Computed values

Sc2ZrAlN in P4/mmm by DFT (r2SCAN) → formation enthalpy -1.13 eV per atom